DFT results

With DFT (r2SCAN), we obtain for ErCo12B6 [R-3m] an orbital-resolved DOS at E_F for Er 5d (eV⁻¹ per Er atom) of 0.26, an orbital-resolved DOS at E_F for Co 3d (eV⁻¹ per Co atom) of 0.77 and an orbital-resolved DOS at E_F for B 2p (eV⁻¹ per B atom) of 0.16.

Calculations on CsCl-type PuAs with DFT (r2SCAN) yield a cell volume per atom of 22.9 Å³ per atom.

Calculations on β″-MgAl3 with DFT (r2SCAN) yield a distance between the nearest magnesium and aluminum atoms of 2.90 Å.

Calculations on Y4Cu3O4S4 [I-42m, No. 121] with DFT (r2SCAN) yield a mean net atomic charge of Y from Bader analysis of 2.17 e, a mean net atomic charge of Cu from Bader analysis of 0.49 e, a mean net atomic charge of O from Bader analysis of -1.40 e and a mean net atomic charge of S from Bader analysis of -1.13 e.